Task: estimate the HSE06 result for a (001)-oriented Ti2Ge surface (space group I4/mmm) (7.1 Å thick film).
Answer: near-Fermi-level density of states (DOS, window half-width ≈ 0.2 eV) 0.893 states/eV per atom

Q: What does PBEsol give for a (100)-oriented CeNi2Ge2 surface (space group I4/mmm) (6.1 Å thick film)?
A: The near-Fermi-level density of states (DOS, window half-width ≈ 0.2 eV) is 2.512 states/eV per atom, the spin polarization near the Fermi level is 58.30 % and the max. atomic spin moment ms is 0.702 μ_B.

Q: What does r2SCAN give for PtNi2Si4 (space group R-3m)?
A: The near-Fermi-level density of states (DOS, window half-width ≈ 0.2 eV) is 0.256 states/eV per atom.

Task: estimate the vdW-DF-C09 result for the (0001) surface of Mg3La (space group P63/mmc) (7.9 Å film) (remark: doubtful).
Answer: near-Fermi-level density of states (DOS, window half-width ≈ 0.2 eV) 0.904 states/eV per atom